crystal  space group  system  theory  remark  lowest q = 0 optical phonon frequency ν_opt (minus sign if imaginary) [cm^-1]
CsCl-type FeAl  -  uniaxial strain ε = +2% along [001]  r2SCAN  -  349.9
Cd5HgS2Se4  P3m1  -  PET-OMat-S (machine-learned potential)  -  19.84
Ag₆ZnTl  P4/mmm  -  PET-OMAD-S (machine-learned potential)  -  57.62
Bi₂RuFeO₆  R3  -  SevenNet-0 (machine-learned potential)  -  75.70
YbC₆  P6₃/mmc  -2.25% (0001) biaxial strain, out-of-plane dimension fixed  PET-OMat-S (machine-learned potential)  -  -54.94
HgZnTe₂  P4̄m2  uniaxial strain ε = -1.5% along [110]  PBEsol  -  30.12
In₃GaSe₂S₂  P3m1  1.5 GPa  PET-MAD-S 1.6+D3(BJ) (machine-learned potential)  -  24.79
RbKAl₂Cl₈  Cmmm  -  rVV10  -  -66.48
Pb4S3Se  Cmmm  +3% biaxial strain in the (001) plane  PBE  -  -70.17
GeSi₃  R3m  under biaxial strain of +2% in the (0001) plane  r2SCAN  -  101.0
MgZn5Se3Te3  P3m1  +1.12% shear strain between [11-20] and [0001]  PBEsol  -  23.75
MgZnF₄  Cmmm  -  SevenNet-0 (machine-learned potential)  -  80.33
Mo₃PdPt₂Si₃  P3m1  -  PET-OMat-S (machine-learned potential)  -  26.95
TiCo₂Ta  P4/mmm  -  MACE-MPA-0 (machine-learned potential)  not the ground state  -70.87
Sr5Sb3O12  P-1  -  MACE-MPA-0 (machine-learned potential)  -  81.04
TiMoN₂  P3m1  -  PET-OMat-S (machine-learned potential)  -  87.49
Pb₂TiSnO₆  Pmm2  -  LDA  -  -26.44
β-InSe  P63/mmc  -4.5% biaxial strain in the (0001) plane, other dimensions held  LDA  -  22.42
LaEuO₃  P3m1  -  MACE-MPA-0 (machine-learned potential)  -  86.71
Sn2SeO3  R-3m  -  SevenNet-l3i5 (machine-learned potential)  -  43.32
SnSi₄C₅  I4̄  -  PET-MAD-S 1.6 (machine-learned potential)  -  230.7
WMoO₆  P4/mmm  -  PBE  -  -329.8
Li₃Au  Fm3̄m  -  LDA  -  205.8
stage-1 LiC₆  -  under biaxial strain of +3% in the (0001) plane  PBE  -  192.8